Calculated properties

We ran r²SCAN+rVV10 on C$_{13}$H$_9$ClOS (space group P2$_1$, monoclinic) and found that its G is 4.9 GPa, its modulus of elasticity is 12.9 GPa, its Poisson's coefficient ν is 0.31, its density is 1.54 g/cm^3, its B is 11.3 GPa and its universal elastic anisotropy index is 2.6.